Computed values

| Formula | Space group | Case | Method | Remark | Result |
|---|---|---|---|---|---|
| Rb$_2$Se$_4$Sn$_2$Sr | No. 12 | - | PBEsol | doubtful | hole conductivity effective mass (directional harmonic mean) 0.573 mₑ |
| C$_5$H$_3$I$_2$N | No. 42 | at 1 GPa | PBEsol+D3(BJ) | - | hole conductivity effective mass (directional harmonic mean) 0.749 mₑ |
| scandium(III) selenide (Sc$_2$Se$_3$) | No. 70 | +3% uniaxial strain along [001] | PBEsol | - | hole conductivity effective mass (directional harmonic mean) 0.301 mₑ; strain energy per atom 5.428 meV per atom; longitudinal stress in uniaxial tension (+) or compression (−) 2.567 GPa |
| As$_4$BeMgSi$_2$ | No. 82 | -2% biaxial strain in the (001) plane | LDA | - | hole conductivity effective mass (directional harmonic mean) 0.242 mₑ; strain energy per atom 5.942 meV per atom; mean biaxial stress (tension positive) -2.327 GPa |
| Ba$_2$BiCdP | No. 36 | - | SCAN+rVV10 | - | hole conductivity effective mass (directional harmonic mean) 0.164 mₑ; median of the optical transition energies 3.102 eV |
| fluorite calcium fluoride | - | +1% uniaxial strain along [111], other dimensions held | TASK | - | hole conductivity effective mass (directional harmonic mean) 2.157 mₑ |
| Ba$_2$BiO$_6$P | No. 225 | - | LDA (VWN) | doubtful | hole conductivity effective mass (directional harmonic mean) 1.053 mₑ |
| TeAsCl | P3m1 | - | TASK | - | hole conductivity effective mass (directional harmonic mean) 0.953 mₑ |
| Mg$_4$RbSb$_3$ | No. 123 | +1% uniaxial strain along [001], other dimensions held | mTASK | - | hole conductivity effective mass (directional harmonic mean) 0.595 mₑ |
| N$_2$SrZr | No. 122 | at 3 GPa | PBEsol | - | hole conductivity effective mass (directional harmonic mean) 1.009 mₑ |
| Sr2HfPtO6 | C2/m | - | HSE06 | doubtful | hole conductivity effective mass (directional harmonic mean) 2.415 mₑ |
| ordered Si$_{0.5}$Ge$_{0.5}$C | No. 156 | at 8 GPa | r2SCAN | - | hole conductivity effective mass (directional harmonic mean) 0.566 mₑ |